DFT results

Calculations on GdCuSi (space group P63/mmc) with r2SCAN meta-GGA yield a formation energy of -0.68 eV/atom.